According to r2SCAN+rVV10, MgV8O20(001) in Pm has a surface energy of 0.24 J/m².